First-principles data

Calculations on Ni(001) on Zr-ended SrZrO3(101) (orthorhombic perovskite structure) with r2SCAN+rVV10 yield a spacing of 1.66 Å. Calculations on a film of Zn(0001) on polar orthorhombic hafnia-type ZrO2(110) with r2SCAN+rVV10 yield a spacing of 2.28 Å. Calculations on a film of Sb(0001) on quartz-type SiO2(0001) with r2SCAN+rVV10 yield a spacing of 3.45 Å. With r2SCAN+rVV10, we obtain for Bi(0001) on Ca-ended CaZrO3(010) (orthorhombic perovskite structure) a spacing of 2.55 Å. With r2SCAN+rVV10, we obtain for a film of Os(0001) on La2SiO5(−101) a spacing of 2.11 Å. With r2SCAN+rVV10, we obtain for a film of Al3Sc(111) on TiC(110) a spacing of 1.66 Å. Calculations on a film of Ir(111) on CaTiO3(001) with r2SCAN+rVV10 yield a spacing of 2.05 Å. With r2SCAN+rVV10, we obtain for a film of Pd(001) on Ti-terminated PbTiO3(100) a spacing of 2.07 Å. Calculations on a film of Pt3Sn(111) on NaTaO3(001) with r2SCAN+rVV10 yield a spacing of 2.17 Å. Calculations on a film of Ag(111) on baddeleyite-type HfO2(111) with r2SCAN+rVV10 yield a spacing of 2.21 Å. With r2SCAN+rVV10, we obtain for a film of TiN(001) on corundum-type In2O3(11−20) a spacing of 1.87 Å. Calculations on Sb(0001) on LiTaO3(11−20) (lithium niobate structure) with r2SCAN+rVV10 yield a spacing of 2.49 Å. Calculations on In(101) on BaWO4(001) (scheelite structure) with r2SCAN+rVV10 yield a spacing of 2.74 Å. With r2SCAN+rVV10, we obtain for a film of Ru(0001) on polar orthorhombic hafnia-type HfO2(110) a spacing of 2.08 Å. Calculations on a film of Hf(0001) on LiYF4(101) with r2SCAN+rVV10 yield a spacing of 1.66 Å. With r2SCAN+rVV10, we obtain for a film of Sn(100) on LiNbO3(11−20) a spacing of 2.31 Å. Calculations on a film of Ag(001) on SrF2(111) with r2SCAN+rVV10 yield a spacing of 2.61 Å. Calculations on a film of Cr(110) on ZrSiO4(100) with r2SCAN+rVV10 yield a spacing of 1.69 Å. Calculations on a film of Sc(0001) on YF3(010) with r2SCAN+rVV10 yield a spacing of 1.14 Å. Calculations on a film of Au(001) on AlF3(01−12) with r2SCAN+rVV10 yield a spacing of 2.00 Å. Calculations on a film of NiAl(110) on Mg-terminated KMgF3(001) with r2SCAN+rVV10 yield a spacing of 2.25 Å. Calculations on Zn(0001) on LiNbO3(11−20) (lithium niobate structure) with r2SCAN+rVV10 yield a spacing of 2.40 Å. Calculations on a film of Ni(001) on LiTaO3(11−20) with r2SCAN+rVV10 yield a spacing of 1.57 Å. Calculations on CoAl(110) on LaAlO3(11−20) (rhombohedral perovskite structure) with r2SCAN+rVV10 yield a spacing of 2.27 Å.